Crystal; Symmetry; Case; Method; Remark; Result
CdZn2Se3; P2_1/m, no. 11; -; HSE06+D3; -; calculated lowest direct bandgap 2.173 eV
Mn2FeInN; P4/mmm, no. 123; -; HSE03; -; maximum site-projected spin moment 3.626 μB
Ta3VW2; P4/mmm, no. 123; -; r²SCAN; -; volume per atom 16.5 A^3/atom
MgV2O5; Cmcm; Cd substituting for V, 25% Cd; mBEEF; doubtful: the moment doesn't fit the electron count, so bands are partly filled on this k-mesh; "total spin moment m_s of the cell 1.392 μB; maximum site-projected spin moment 0.756 μB"
Pd10ZnAg; C2/m, no. 12; -; r2SCAN+SOC; -; "electronic DOS in a window of about ±0.4 eV centered on the Fermi energy 1.206 states/eV per atom; E_mix (ref. Pd5Zn and Pd5Ag, both C2/m) -3.154 meV atom⁻¹"
molybdenum monoarsenide (MoAs); P3m1, no. 156; neutral interstitial Mo (Mo_i), As-rich limit, 36-atom supercell; GGA-PBEsol; -; formation energy 6.76 eV
Cs2MgBr3Cl; Immm, no. 71; -; MACE-MPA-0+D3(BJ) (machine-learned potential); -; "Hill-averaged shear modulus G_H 8.47 GPa; polycrystalline Young's modulus (Hill) 22.16 GPa; highest phonon frequency at q = 0 for the cell used in the calculation 208.7 cm⁻¹; E_mix (ref. Cs2MgCl4 and Cs2MgBr4, both I4/mmm) -4.184 meV atom⁻¹; ν_H 0.308; polycrystalline longitudinal sound velocity 2.819 km/s"
BaYCu2Ge2; P-3m1, no. 164; -; GGA-PBEsol; -; electronic DOS in a window of about ±0.4 eV centered on the Fermi energy 0.415 states/eV per atom
InAlGa3P3As2; Cm, no. 8; -; r²SCAN; -; formation energy -0.49 eV per atom
Pd6Ag7Hg; C2, no. 5; -; PET-MAD-S 1.6 (machine-learned potential); -; formation energy -0.06 eV per atom
Ag2TeI6; -; Sb substituting for Te in a sheet, 1 in 4; HSE; -; "calculated max. energy gap near E_F 2.157 eV; calculated HOMO-LUMO gap 0.000 eV"
V5Mo2; C2/m, no. 12; (100) surface plane, 9.0 Å slab; LDA; doubtful: it includes the strain energy of another functional's geometry; surface energy σ 3.28 J m-2
BaAgGa3; I4mm, no. 107; (100) surface plane, 4.5 Å slab; LDA; -; calculated band gap 0.00 eV
Zr2Ir; I4/mcm, no. 140; (101) surface plane, 10.6 Å slab; r²SCAN; -; surface energy σ 1.88 J m-2
WPt6Zn; P4/mmm, no. 123; neutral Pt vacancy (V_Pt) (next to 8 Pt, 2 W and 2 Zn), 32-atom simulation cell; r²SCAN; -; "average outward relaxation of the first-neighbor shell around the defect -0.069 Å; displacement d_max of the most displaced host atom 0.148 Å"
Cr3Ge; Pm-3n, no. 223; substitutional Al impurity at the Cr site (Al_Cr), 1/24 substitution; SCAN; doubtful: it includes the strain energy of another functional's geometry; energy of substitution 0.67 eV
RuAl2; I4/mmm, no. 139; substitutional As impurity at the Al site (As_Al), 1/18 substitution; TM; doubtful: it includes the strain energy of another functional's geometry; energy of substitution 1.24 eV
BeHgS2; Pmn2_1, no. 31; (100) surface plane, 3.7 Å slab; HSE; -; calculated band gap 3.49 eV
Sc4ZrZn; P4/mmm, no. 123; -; HISS; -; electronic DOS in a window of about ±0.2 eV centered on the Fermi energy 0.674 states/eV per atom
disodium hexatitanate (Na2Ti6O13); C2/m, no. 12; substitutional Pb impurity at the Na site (Pb_Na), 1/4 substitution; r²SCAN; -; maximum site-projected spin moment 0.148 μB
BaO3; Aea2, no. 41; (010) surface plane, 7.1 Å slab; HSEsol+SOC; -; calculated lowest direct bandgap 4.412 eV
TaWS2Se2; P3m1, no. 156; substitutional In impurity at the W site (In_W), 1/4 substitution; MS0; -; electronic DOS in a window of about ±0.4 eV centered on the Fermi energy 0.529 states/eV per atom
Zr2NbBi; P4/mmm, no. 123; (110) surface plane, 10.4 Å slab; HSE; -; calculated band gap 0.00 eV
Pt2Te; C2/m, no. 12; -; r2SCAN+rVV10+SOC; -; electronic DOS in a window of about ±0.4 eV centered on the Fermi energy 0.449 states/eV per atom